{"formula": "amorphous SiO2 with 4.1 Si-CH3 per nm²", "case": "etch step (*O)3Si(CH3) + HF(g) + HF(g) → (*O)3SiF + CH4(g) + HF(g) (HF replacing CH3, with a second HF as the proton's relay), at the Si that starts bonded to O at 1.61, O at 1.64, O at 1.66 and C at 1.84 Å, whose 1.84 Å bond breaks, 1.45 nm² cell", "xc": "r2SCAN+rVV10", "remark": "may include the release of crowding strain; one patch of a glass that a learned potential made; one site of one small amorphous model", "E_HOMO of the reacted slab (E_vac = 0, any gas product removed) [eV]": -7.38, "slab LUMO energy vs. vacuum after reaction, with any gas-phase product removed [eV]": -1.39, "outward dipole difference per cell, μ_final − μ_initial, between the surfaces after and before the step, with any gaseous product desorbed [e Å]": -0.24}
{"formula": "bare p(2×2)-reconstructed Si(100) surface (buckled dimers)", "case": "etch step SOCl2(g) → Cl (on 1 Si) + SOCl (on 1 Si) (SOCl2 breaking its S-Cl bond), cell area 1.18 nm²", "xc": "r2SCAN+rVV10", "remark": "its k-points omit Γ, so the gap may be too wide", "position of the slab's highest filled level prior to reaction, with the vacuum level set to zero [eV]": -5.35, "position of the slab's lowest empty level prior to reaction, with the vacuum level set to zero [eV]": -4.90}